Calculated properties

As2CuSb (I-42d, No. 122) was studied in r2SCAN+rVV10, where its rms displacement along one axis at 298 K (Cu) equals 0.115 Å, its rms displacement along one axis at 298 K (Sb) equals 0.100 Å and its rms displacement along one axis at 298 K (As) equals 0.104 Å. CuInS4Sn (Imma, No. 74) was studied in r²SCAN, where its rms displacement along one axis at 298 K (Cu) equals 0.121 Å, its rms displacement along one axis at 298 K (In) equals 0.097 Å, its rms displacement along one axis at 298 K (Sn) equals 0.089 Å and its rms displacement along one axis at 298 K (S) equals 0.087 Å. CrHoO6Te (P-31c, No. 163) was studied in r2SCAN+U, where its rms displacement along one axis at 298 K (Ho) equals 0.065 Å, its rms displacement along one axis at 298 K (Cr) equals 0.058 Å, its rms displacement along one axis at 298 K (Te) equals 0.053 Å and its rms displacement along one axis at 298 K (O) equals 0.074 Å. Within r²SCAN, Li3Sr2TaN4 (Pnnm) is found to have a rms displacement along one axis at 298 K (Li) of 0.112 Å, a rms displacement along one axis at 298 K (Sr) of 0.093 Å, a rms displacement along one axis at 298 K (Ta) of 0.060 Å and a rms displacement along one axis at 298 K (N) of 0.089 Å. Within r²SCAN, Na2Mg(SeO4)2·2H2O (P-1, No. 2) is found to have a rms displacement along one axis at 298 K (Na) of 0.149 Å, a rms displacement along one axis at 298 K (Mg) of 0.097 Å, a rms displacement along one axis at 298 K (H) of 0.164 Å, a rms displacement along one axis at 298 K (Se) of 0.089 Å and a rms displacement along one axis at 298 K (O) of 0.117 Å. Within r2SCAN+rVV10, beta-selenious anhydride (Pmc21, No. 26) is found to have a rms displacement along one axis at 298 K (Se) of 0.107 Å and a rms displacement along one axis at 298 K (O) of 0.133 Å. Within r²SCAN, CuS3Ta (Pnma, No. 62) is found to have a rms displacement along one axis at 298 K (Cu) of 0.101 Å, a rms displacement along one axis at 298 K (Ta) of 0.082 Å and a rms displacement along one axis at 298 K (S) of 0.088 Å. Within r²SCAN, Bi2O4Pd (P4/ncc, No. 130) is found to have a rms displacement along one axis at 298 K (Bi) of 0.094 Å, a rms displacement along one axis at 298 K (Pd) of 0.079 Å and a rms displacement along one axis at 298 K (O) of 0.102 Å. Cu4MnSn (F-43m, No. 216) was studied in r²SCAN, where its rms displacement along one axis at 298 K (Mn) equals 0.102 Å, its rms displacement along one axis at 298 K (Cu) equals 0.095 Å and its rms displacement along one axis at 298 K (Sn) equals 0.086 Å. Within r2SCAN+U, Mn2O6V (P42/mnm, No. 136) is found to have a rms displacement along one axis at 298 K (Mn) of 0.051 Å, a rms displacement along one axis at 298 K (V) of 0.057 Å and a rms displacement along one axis at 298 K (O) of 0.066 Å. Ba2MnO4 (I4/mmm) was studied in r2SCAN+U, where its rms displacement along one axis at 298 K (Ba) equals 0.071 Å, its rms displacement along one axis at 298 K (Mn) equals 0.070 Å and its rms displacement along one axis at 298 K (O) equals 0.084 Å. α-distrontium divanadate (P-1, No. 2) was studied in r²SCAN, where its rms displacement along one axis at 298 K (Sr) equals 0.103 Å, its rms displacement along one axis at 298 K (V) equals 0.087 Å and its rms displacement along one axis at 298 K (O) equals 0.115 Å. AlCa3Na3Sb4 (P63mc, No. 186) was studied in r2SCAN+rVV10, where its rms displacement along one axis at 298 K (Na) equals 0.179 Å, its rms displacement along one axis at 298 K (Ca) equals 0.123 Å, its rms displacement along one axis at 298 K (Al) equals 0.108 Å and its rms displacement along one axis at 298 K (Sb) equals 0.113 Å. Within r²SCAN, BBaCuLaO5 (P4bm, No. 100) is found to have a rms displacement along one axis at 298 K (Ba) of 0.086 Å, a rms displacement along one axis at 298 K (La) of 0.067 Å, a rms displacement along one axis at 298 K (Cu) of 0.071 Å, a rms displacement along one axis at 298 K (B) of 0.076 Å and a rms displacement along one axis at 298 K (O) of 0.098 Å. FeN3Sr3 (P63/m, No. 176) was studied in r²SCAN, where its rms displacement along one axis at 298 K (Sr) equals 0.090 Å, its rms displacement along one axis at 298 K (Fe) equals 0.077 Å and its rms displacement along one axis at 298 K (N) equals 0.094 Å. InPtY (P-62m, No. 189) was studied in r²SCAN, where its rms displacement along one axis at 298 K (Y) equals 0.087 Å, its rms displacement along one axis at 298 K (Pt) equals 0.086 Å and its rms displacement along one axis at 298 K (In) equals 0.086 Å. Within r2SCAN+rVV10, Cs2NaHoCl6 (Fm-3m) is found to have a rms displacement along one axis at 298 K (Cs) of 0.168 Å, a rms displacement along one axis at 298 K (Na) of 0.127 Å, a rms displacement along one axis at 298 K (Ho) of 0.107 Å and a rms displacement along one axis at 298 K (Cl) of 0.179 Å. Cd4Te2SeS (I-42m) was studied in r2SCAN+rVV10, where its rms displacement along one axis at 298 K (Cd) equals 0.151 Å, its rms displacement along one axis at 298 K (Te) equals 0.131 Å, its rms displacement along one axis at 298 K (Se) equals 0.130 Å and its rms displacement along one axis at 298 K (S) equals 0.128 Å. Within r²SCAN, CuGePS (R3m, No. 160) is found to have a rms displacement along one axis at 298 K (Cu) of 0.108 Å, a rms displacement along one axis at 298 K (Ge) of 0.080 Å, a rms displacement along one axis at 298 K (P) of 0.080 Å and a rms displacement along one axis at 298 K (S) of 0.090 Å. Within r2SCAN+rVV10, bismuthyl nitrate (BiO(NO3)) (Pcca, No. 54) is found to have a rms displacement along one axis at 298 K (Bi) of 0.090 Å, a rms displacement along one axis at 298 K (N) of 0.111 Å and a rms displacement along one axis at 298 K (O) of 0.142 Å. Ge3NiY (Cmmm, No. 65) was studied in r²SCAN, where its rms displacement along one axis at 298 K (Y) equals 0.076 Å, its rms displacement along one axis at 298 K (Ni) equals 0.076 Å and its rms displacement along one axis at 298 K (Ge) equals 0.086 Å. ordered Sr0.5Ca0.5Te (R-3m, No. 166) was studied in r2SCAN+rVV10, where its rms displacement along one axis at 298 K (Sr) equals 0.107 Å, its rms displacement along one axis at 298 K (Ca) equals 0.111 Å and its rms displacement along one axis at 298 K (Te) equals 0.102 Å. AsCdHSr (P63mc, No. 186) was studied in r²SCAN, where its rms displacement along one axis at 298 K (Sr) equals 0.100 Å, its rms displacement along one axis at 298 K (Cd) equals 0.104 Å, its rms displacement along one axis at 298 K (As) equals 0.093 Å and its rms displacement along one axis at 298 K (H) equals 0.168 Å. Within r2SCAN+U, iron(III) oxyfluoride (FeOF) (Pnma, No. 62) is found to have a rms displacement along one axis at 298 K (Fe) of 0.076 Å, a rms displacement along one axis at 298 K (O) of 0.088 Å and a rms displacement along one axis at 298 K (F) of 0.092 Å.